Compound & Case & Theory & Remark & Effective Bader charge at the TS geometry of the O atom taking part in the reaction [e] & Effective Bader charge at the TS geometry of the H atom taking part in the reaction [e] & Effective Bader charge at the TS geometry of the Zn atom taking part in the reaction [e] & Effective Bader charge at the TS geometry of the C atom taking part in the reaction [e] \\
\hline
α-cristobalite SiO$_{2}$(101) slab with 4.9 single Si–OH groups per square nanometer of surface & reaction La-O-H* + ZnEt2 → La-O-ZnEt* + C2H6 (next cycle's ligand exchange; following O-H* + LaCp3 → O-La(C5H5)2* + CpH and then O-La(C5H5)2* + H2O → O-La(C5H5)(OH)* + CpH and then O-La(C5H5)(OH)* + H2O → O-La(OH)2* + CpH; the grafted La is bonded to two O and two OH of the surface), 1.63 nm² surface cell & r2SCAN+rVV10 & the starting surface has a lower form; charges from the smooth valence density & -1.32 & 0.48 & 0.93 & -0.34 \\